Computed values

## BaSrZr2O6 (space group Amm2), +1.12% shear strain between [100] and [010]
MACE-MPA-0 (machine-learned potential) results
energy relative to the unstrained structure: 0.428 meV/atom
tangential stress: 0.810 GPa

## Zr₃O (space group P6₃22), (101̄0) plane strained biaxially by +1.5%
MACE-MPA-0 (machine-learned potential) results
energy relative to the unstrained structure: 5.543 meV/atom
half-trace of the in-plane stress tensor (compression negative): 3.190 GPa

## wurtzite InP (space group P6₃mc), uniaxially strained by +1.6% along [11̄00], zero transverse strain
SevenNet-l3i5 (machine-learned potential) results
energy relative to the unstrained structure: 2.257 meV/atom
uniaxial normal stress (compression negative): 1.660 GPa

## Zn₂Ni₂SbAs (space group P4mm), uniaxially strained by -1.5% along [001], zero transverse strain
GGA-PBEsol results
remark: doubtful
energy relative to the unstrained structure: 1.914 meV/atom

## SnZrTe₄, ultrathin sheet, uniaxial strain of +2.4% parallel to the shortest primitive vector, no Poisson relaxation
PET-OMAD-S (machine-learned potential) results
energy relative to the unstrained structure: 2.959 meV/atom
σ_2D (uniaxial, tensile positive): 0.803 N/m

## B-phase VO₂, (100) plane strained biaxially by +1%
MACE-MPA-0 (machine-learned potential) results
energy relative to the unstrained structure: 1.537 meV/atom
half-trace of the in-plane stress tensor (compression negative): 2.012 GPa

## orthorhombic Ca2Si (space group Pnma), -3% uniaxial strain along [010], other dimensions held
r²SCAN results
energy relative to the unstrained structure: 6.506 meV/atom
uniaxial normal stress (compression negative): -2.496 GPa

## Pd6Ge2Si (space group P-6), +2.25% shear strain between [0001] and [11-20]
PET-OMAD-S (machine-learned potential) results
energy relative to the unstrained structure: 1.663 meV/atom
tangential stress: 1.641 GPa

## PtSn₂ZrSe₈, ultrathin sheet, in-plane strain: +1.5%, biaxial
GGA-PBEsol results
energy relative to the unstrained structure: 3.662 meV/atom
mean normal membrane stress (tension positive): 1.033 N/m

## 14H-SiC, -3.6% biaxial strain in (0001), no Poisson relaxation
GGA-PBEsol results
energy relative to the unstrained structure: 57.70 meV/atom
half-trace of the in-plane stress tensor (compression negative): -25.70 GPa

## LuYLa₂O₆ (space group P3m1), under uniaxial strain of +1.5% in the [112̄0] direction
CHGNet 0.3.0 (machine-learned potential) results
energy relative to the unstrained structure: 0.127 meV/atom
uniaxial normal stress (compression negative): 0.139 GPa

## CuAu-I-type Ga₂SbAs, sheared by +1.12% between the [110] and [001] axes
PET-MAD-S 1.6 (machine-learned potential) results
energy relative to the unstrained structure: 0.419 meV/atom
tangential stress: 0.486 GPa

## AlAs, (111) plane strained biaxially by +1%
GFN1-xTB (tight binding) results
energy relative to the unstrained structure: 1.709 meV/atom
half-trace of the in-plane stress tensor (compression negative): 1.246 GPa

## chalcopyrite CuAlSe2 (space group I-42d), -1.5% biaxial strain in the (001) plane
PET-OMAD-S (machine-learned potential) results
energy relative to the unstrained structure: 2.179 meV/atom
half-trace of the in-plane stress tensor (compression negative): -1.099 GPa

## PtHf₂S₅Se, ultrathin sheet, in-plane uniaxial ε = +1%, ⊥ shortest lattice translation
GGA-PBE results
energy relative to the unstrained structure: 0.519 meV/atom
σ_2D (uniaxial, tensile positive): 0.511 N/m

## C15 YFe2 (space group Fd-3m), -3% biaxial strain in the (111) plane
CHGNet 0.3.0 (machine-learned potential) results
energy relative to the unstrained structure: 15.37 meV/atom
half-trace of the in-plane stress tensor (compression negative): -5.267 GPa